Computed values

compound & case & method & remark & reaction energy per molecule (from the uncoated surface and the gas, negative if favourable) [eV] & reaction energy per area (from the uncoated surface and the gas, negative if favourable) [eV/nm²] \\
\hline
pristine (110) surface of rutile TiO$_{2}$ & ordered monolayer of the carboxylic acid C12H25NO2 (R-COOH → RCOO* + H*, R = 11-aminoundecyl, H* on a surface anion), 2.61 molecules per nm², 1 per cell & rev-vdW-DF2 & not checked against measurements; sensitive to the slab's thickness & -2.59 & -6.8 \\